Calculations on Ba2RuFeO6 in Fm-3m with r2SCAN yield a magnetic moment per atom of 0.80 μ_B/atom.
With HSEsol, we obtain for CaCr2O5 in P21/m (remark: not the ground state) a magnetic moment per atom of 0.00 μ_B/atom.
Calculations on BaLaMnO4 in I4mm with SCAN yield a magnetic moment per atom of 0.57 μ_B/atom.
Calculations on MnAl2 in P4/mmm (on the lattice of MnGa2) with PBEsol yield a magnetic moment per atom of 0.37 μ_B/atom.
Calculations on Ba2LaRhO6 in C2/m with PBEsol yield a magnetic moment per atom of 0.20 μ_B/atom.
Calculations on Zn<sub>2</sub>GdSiGe in P4/nmm with SCAN+rVV10 yield a magnetic moment per atom of 1.43 μ_B/atom.
Calculations on Co<sub>2</sub>Pt<sub>5</sub>Zr in I4/mmm (ferromagnetic configuration) with r2SCAN yield a magnetic moment per atom of 0.63 μ_B/atom.
Calculations on VMn<sub>3</sub>Ag<sub>3</sub>Se<sub>8</sub> in R-3m with PBEsol+SOC yield a magnetic moment per atom of 0.87 μ_B/atom.
Calculations on Ta<sub>2</sub>NdNaO<sub>6</sub> in Fm-3m with PBEsol yield a magnetic moment per atom of 0.36 μ_B/atom.
With rev-vdW-DF2, we obtain for TaNiF<sub>6</sub> in C2/m (same cell size and shape as PdTaF<sub>6</sub>) a magnetic moment per atom of 0.12 μ_B/atom.
Calculations on Mg2MnBr6 in R-3 with r2SCAN+rVV10 yield a magnetic moment per atom of 0.56 μ_B/atom.
With LAK, we obtain for GaRu<sub>2</sub>Fe in Fm-3m (under 6 GPa pressure) a magnetic moment per atom of 1.08 μ_B/atom.